DFT results

formula & case & theory & remark & result \\
\hline
(101) face of α-cristobalite (SiO$_{2}$) bearing 4.9 single silanols (≡Si–OH) per square nanometre & reaction O-H* + SiH2I2 → O-SiHI2* + H2 (first ligand exchange), 1.63 nm² surface cell & r²SCAN+rVV10 & - & slab HOMO energy vs. vacuum after reaction (any gas-phase product removed) -7.06 eV; vacuum-aligned lowest empty level of the slab after reaction and purge of any gaseous product -2.13 eV; μ$_{after}$ − μ$_{before}$ for the surface in this step (per cell, outward component, without any gaseous product) 0.20 e Å \\
β-Si$_{3}$N$_{4}$(0001) at surface densities of 6.0 F nm⁻² and 6.0 NH nm⁻² & etch step (*N)2SiF2 + HF(g) → (*N)SiF3 + *NH (HF breaking the Si-N back bond; once the site has reacted with 1 HF; the site also has a dative bond to *NH2), 1.50 nm² supercell & r²SCAN+rVV10 & one edge is a state of the slab's back & highest occupied level of the slab relative to the vacuum level before reaction -6.47 eV; E$_{LUMO}$ − E$_{vac}$ of the slab before reaction -1.85 eV \\
clean Si(001)-2×1, strained by +1.5% in its plane & neutral C atom on Si's site, 2.44 nm² surface cell & r²SCAN+rVV10 & its k-points omit Γ, so the gap may be too wide & highest occupied level of the slab (with C in the top atomic layer, relative to vacuum) -5.21 eV; lowest unoccupied level of the slab (with C in the top atomic layer, relative to vacuum) -4.79 eV; highest occupied level of the slab (with C in the second atomic layer, relative to vacuum) -5.21 eV; lowest unoccupied level of the slab (with C in the second atomic layer, relative to vacuum) -4.91 eV \\
Si(110), with one F on each top Si atom & etch step (*Si)(*SiF)2SiF + HF(g) → (*Si)(*SiF)SiF2 + *SiHF (HF breaking the Si-Si chain bond), 1.25 nm² cell & r²SCAN+rVV10 & its k-points omit Γ, so the gap may be too wide & highest occupied level of the slab relative to the vacuum level before reaction -7.01 eV; E$_{LUMO}$ − E$_{vac}$ of the slab before reaction -5.02 eV \\
hydroxylated monoclinic HfO$_{2}$($\bar{1}$11) with 2.3 terminal and 2.3 bridging OH per nm², after adsorption of 0.8 HCl per nm² & surface unit cell of 1.31 nm² & HSE06//r²SCAN+rVV10 & - & slab VBM vs. vacuum -7.54 eV; conduction band minimum of the slab relative to vacuum -2.00 eV \\
bare (110) face of InP & reaction GaCl(g) → GaCl* (adsorption of a growth species), 1.47 nm² surface cell & r²SCAN+rVV10 & its k-points omit Γ, so the gap may be too wide & highest occupied level of the slab (before adsorption, relative to vacuum) -5.62 eV; lowest unoccupied level of the slab (before adsorption, relative to vacuum) -3.66 eV; highest occupied level of the slab (with the molecule adsorbed, relative to vacuum) -5.55 eV; lowest unoccupied level of the slab (with the molecule adsorbed, relative to vacuum) -3.68 eV \\
Ge(110), with one H on each top Ge atom & etch step (*Ge)(*GeH)2GeH + H2(g) → (*Ge)(*GeH)GeH2 + *GeH2 (H2 breaking the Ge-Ge chain bond), 1.36 nm² cell & r²SCAN+rVV10 & its k-points omit Γ, so the gap may be too wide & highest occupied level of the slab relative to the vacuum level before reaction -4.97 eV; E$_{LUMO}$ − E$_{vac}$ of the slab before reaction -2.84 eV \\
fluorinated bixbyite In$_{2}$O$_{3}$(111) slab with a bridging F surface density of 3.4 nm⁻² & etch step *InF2 + HCl(g) → *InF2-Cl + H (on 1 O) (HCl splitting its H-Cl bond), 1.78 nm² supercell & r²SCAN+rVV10 & - & highest occupied level of the slab relative to the vacuum level before reaction -7.26 eV; E$_{LUMO}$ − E$_{vac}$ of the slab before reaction -5.52 eV; dipole change Δμ per cell along the outward surface normal (adsorbed-product state minus starting surface) -0.21 e Å \\
hydroxylated m-ZrO$_{2}$($\bar{1}$11) with 4.5 × 10¹⁴ bridging OH/cm² & inhibitor layer of 3-hexyne (bound by hexyne + H* → C6H11*), 1.33 nm² slab cell, inhibitor loading 0.8 molecules/nm² & r²SCAN+rVV10 & sensitive to the site; this layer may not form & HOMO level of the slab relative to vacuum -5.37 eV; conduction band minimum of the slab relative to vacuum -1.96 eV \\
amorphous Al2O3 with 7.2 OH per nm² & full inhibitor layer of bis(dimethylamino)dimethylsilane (bound by SiMe2(NMe2)2 + H* → SiC4H12N* + C2H7N), 1.11 nm² cell, 1.8 molecules per nm² & r²SCAN+rVV10 & one patch of a glass that a learned potential made; the full layer is bonded otherwise than a lone molecule; the slab has a lower form & HOMO level of the slab relative to vacuum -5.26 eV; conduction band minimum of the slab relative to vacuum -1.92 eV \\
wurtzite ZnO(0001) surface hydroxylated with 5.6 OH/nm² at bridging sites & inhibitor layer of aniline (bound by aniline + OH* → C6H6N* + H2O), 1.44 nm² slab cell, inhibitor loading 0.7 molecules/nm² & r²SCAN+rVV10 & - & HOMO level of the slab relative to vacuum -4.23 eV; conduction band minimum of the slab relative to vacuum -3.23 eV \\
bare amorphous InGaZnO4 & etch step PF3(g) → F (on 1 In and 1 Zn) + PF2 (on 1 O) (PF3 breaking its P-F bond), 1.16 nm² cell & r²SCAN+rVV10 & one patch of a glass that a learned potential made & highest occupied level of the slab relative to the vacuum level before reaction -7.24 eV; E$_{LUMO}$ − E$_{vac}$ of the slab before reaction -5.32 eV; dipole change Δμ per cell along the outward surface normal (TS minus starting surface) 0.06 e Å \\